Formula, System, Method, Remark, ⁷⁵As nuclear quadrupole coupling constant [MHz], η, ∫(ρ↑ − ρ↓) dV over the atom's Voronoi cell [electrons], Integrated s spin density inside the atomic PAW sphere [electrons], net p-electron spin within the atom's projector augmented-wave sphere [electrons], d-orbital spin population in the atom's PAW sphere [electrons]
zinc-blende GaAs, "selenium dopant on an arsenic site next to interstitial hydrogen (Se_As–H_i), charge +1, spin 1/2, about C3v symmetry, nucleus: As with 4 Ga at 2.42 to 2.46 Å, 3.63 Å from the atom with the most spin, mean of 3 alike", HSE06, this charge is never the stable one, 13.9, 0.87, 0.009, 0.001, 0.002, 0.001